Computed values

We ran PBEsol+DMFT on Zr2TiCo3Cu6 (space group Fmmm) and found that its calculated E_gap is 0.00 eV.